Computed values

Ba3FeOsO7 (Amm2); r2SCAN+U; D$_{calc}$: 6.08 g/cm^3; energy relative to the most stable decomposition products: 159 meV/atom